Computed values

HSE06 hybrid DFT gives the (001) La4RhIn surface in C2/c (d_slab = 8.4 Å) a work function of 2.73 eV. AM05 gives the (110) HfTiCu surface in I4mm (d_slab = 6.4 Å) a work function of 3.31 eV. r2SCAN meta-GGA predicts that the (100) La2NiGaSi2 surface in Imm2 (d_slab = 4.1 Å) has a work function of 2.65 eV. HSE06 hybrid DFT gives the (110) NbPt2 surface in Immm (d_slab = 9.1 Å) a work function of 4.87 eV.